| Compound | Case | Functional | Remark | Result |
|---|---|---|---|---|
| amorphous Ga-Zn oxide (Ga:Zn = 1:5) | H atom (neighbours Zn at 1.68 Å (which has 3 O), Zn at 1.70 Å (3 O); nearest O at 2.52 and 2.62 Å) at an O vacancy with one H 3.4 Å away (charge 0; as H on metal; the missing O was bonded to 1 Ga and 3 Zn; the metals nearest to the vacant site are Ga at 1.6 Å, Zn at 1.9 Å, Zn at 2.4 Å, Zn at 2.5 Å and Zn at 3.3 Å) | HSE06 on r2SCAN geometries | not checked against measurements; a learned potential made the glass; the structure isn't a minimum in HSE06; this form is never the stable one in HSE06 | isotropic part of the ¹H hyperfine tensor 3.9 MHz; smallest-magnitude principal value of the ¹H hyperfine tensor 2.7 MHz; ¹H hyperfine coupling tensor principal component (intermediate in magnitude) 3.0 MHz; principal ¹H hyperfine coupling constant of greatest magnitude 5.9 MHz |
| amorphous InGaZnO_x (In/Ga/Zn molar ratio 4/2/3) | H that isn't a hydroxyl's at an O vacancy holding one H (charge 0; with one electron trapped on metals) | HSE06 on r2SCAN geometries | not checked against measurements; a learned potential made the glass; such forms are almost never the stable ones; most sites may ionize in a larger cell; some sites have a separate and much higher structure than the next lower charge's | ⟨a_iso(¹H)⟩ over 12 sites 101 MHz; lowest isotropic hyperfine constant of ¹H across 12 sites 6.0 MHz; isotropic part of the ¹H hyperfine tensor (highest value among 12 sites) 370 MHz; standard deviation (1σ) of the ¹H isotropic hyperfine coupling constant over 12 sites 99 MHz |
| amorphous InGaZnO_x (In/Ga/Zn molar ratio 2/1/2) | H atom (neighbours Zn at 1.64 Å (which has 3 O), Zn at 1.80 Å (3 O); nearest O at 2.85 and 2.92 Å) at an O vacancy holding one H (charge 0; as H on metal; the missing O was bonded to 1 In and 3 Zn; nearest metals Zn at 1.8 Å, Zn at 2.3 Å, Zn at 2.3 Å, In at 3.1 Å and Zn at 3.6 Å) | LAK on r2SCAN geometries | not checked against measurements; a learned potential made the glass; this form is never the stable one in HSE06 | isotropic part of the ¹H hyperfine tensor 76.3 MHz; smallest-magnitude principal value of the ¹H hyperfine tensor 73.0 MHz; ¹H hyperfine coupling tensor principal component (intermediate in magnitude) 73.9 MHz; principal ¹H hyperfine coupling constant of greatest magnitude 81.9 MHz |
| amorphous InGaZnO_x (In/Ga/Zn molar ratio 1/3/2) | H atom (neighbours Ga at 1.67 Å (which has 3 O), Zn at 1.75 Å (3 O); nearest O at 2.79 and 2.94 Å) at an O vacancy holding one H (charge 0; as H on metal; the missing O was bonded to 2 Ga and 1 Zn; nearest metals Ga at 2.0 Å, Zn at 2.0 Å, Ga at 2.1 Å, Ga at 3.4 Å and Zn at 3.9 Å) | HSE06 on r2SCAN geometries | not checked against measurements; a learned potential made the glass; this form is never the stable one in HSE06 | isotropic part of the ¹H hyperfine tensor 44.1 MHz; smallest-magnitude principal value of the ¹H hyperfine tensor 37.7 MHz; ¹H hyperfine coupling tensor principal component (intermediate in magnitude) 39.2 MHz; principal ¹H hyperfine coupling constant of greatest magnitude 55.6 MHz |
| amorphous InGaZnO4 of low density (5.24 g/cm³) | H atom (neighbours Zn at 1.56 Å (which has 2 O), Zn at 1.99 Å (4 O); nearest O at 2.50 and 2.64 Å) at an O vacancy with one H 2.5 Å away (charge 0; as H on metal; the missing O was bonded to 1 Ga and 2 Zn; the metals nearest to the vacant site are Ga at 1.7 Å, Zn at 1.8 Å, Zn at 2.2 Å, Ga at 3.5 Å and Zn at 3.6 Å) | HSE06 on r2SCAN geometries | not checked against measurements; a learned potential made the glass; this form is never the stable one in HSE06 | isotropic part of the ¹H hyperfine tensor 64.1 MHz; smallest-magnitude principal value of the ¹H hyperfine tensor 61.6 MHz; ¹H hyperfine coupling tensor principal component (intermediate in magnitude) 62.1 MHz; principal ¹H hyperfine coupling constant of greatest magnitude 68.8 MHz |
| amorphous InGaZnO_x (In/Ga/Zn molar ratio 1/3/6) | H atom (neighbours Zn at 1.73 Å (which has 4 O), In at 2.03 Å (5 O); nearest O at 2.66 and 2.68 Å) at an O vacancy holding one H (charge 0; as H on metal; the missing O was bonded to 3 In and 1 Zn; nearest metals Zn at 2.3 Å, In at 2.3 Å, In at 2.3 Å, In at 2.6 Å and In at 3.0 Å) | LAK on r2SCAN geometries | not checked against measurements; a learned potential made the glass; it may ionize in a larger cell; this form is never the stable one in HSE06 | isotropic part of the ¹H hyperfine tensor 64.4 MHz; smallest-magnitude principal value of the ¹H hyperfine tensor 60.9 MHz; ¹H hyperfine coupling tensor principal component (intermediate in magnitude) 61.8 MHz; principal ¹H hyperfine coupling constant of greatest magnitude 70.5 MHz |
| amorphous InGaZnO_x (In/Ga/Zn molar ratio 2/3/1) | H atom (neighbours Ga at 1.54 Å (which has 3 O); nearest O at 2.64 and 2.77 Å) at an O vacancy with one H 2.3 Å away (charge 0; as H on metal; the missing O was bonded to 2 Ga and 1 Zn; the metals nearest to the vacant site are Ga at 1.6 Å, Zn at 2.6 Å, Ga at 2.9 Å, Zn at 3.4 Å and Ga at 3.4 Å) | LAK on r2SCAN geometries | not checked against measurements; a learned potential made the glass; this form is never the stable one in HSE06 | isotropic part of the ¹H hyperfine tensor 41.1 MHz; smallest-magnitude principal value of the ¹H hyperfine tensor 37.5 MHz; ¹H hyperfine coupling tensor principal component (intermediate in magnitude) 38.6 MHz; principal ¹H hyperfine coupling constant of greatest magnitude 47.3 MHz |
| amorphous indium-gallium oxide (1:2 In:Ga) | H atom (neighbours Ga at 1.58 Å (which has 3 O), Ga at 1.89 Å (4 O), In at 2.42 Å (4 O); nearest O at 2.51 and 2.63 Å) at an O vacancy holding one H (charge 0; as H on metal; the missing O was bonded to 1 In and 3 Ga; nearest metals Ga at 1.4 Å, Ga at 2.2 Å, In at 2.3 Å, Ga at 2.7 Å and Ga at 3.3 Å) | HSE06 on r2SCAN geometries | not checked against measurements; a learned potential made the glass; it may ionize in a larger cell; this form is never the stable one in HSE06 | isotropic part of the ¹H hyperfine tensor 8.1 MHz; smallest-magnitude principal value of the ¹H hyperfine tensor -3.8 MHz; ¹H hyperfine coupling tensor principal component (intermediate in magnitude) -4.6 MHz; principal ¹H hyperfine coupling constant of greatest magnitude 32.8 MHz |
| amorphous InGaZnO_x (In/Ga/Zn molar ratio 5/1/3) | H atom (neighbours Zn at 1.62 Å (which has 3 O), Zn at 1.68 Å (3 O); nearest O at 2.51 and 2.55 Å) at an O vacancy holding one H (charge 0; as H on metal; the missing O was bonded to 1 Ga and 2 Zn; nearest metals Zn at 1.6 Å, Zn at 2.0 Å, Ga at 2.3 Å, In at 3.1 Å and Ga at 3.4 Å) | DFT (r2SCAN) | not checked against measurements; a learned potential made the glass; it may ionize in a larger cell; this form is never the stable one in HSE06 | isotropic part of the ¹H hyperfine tensor 13.4 MHz; smallest-magnitude principal value of the ¹H hyperfine tensor 12.6 MHz; ¹H hyperfine coupling tensor principal component (intermediate in magnitude) 12.7 MHz; principal ¹H hyperfine coupling constant of greatest magnitude 15.0 MHz |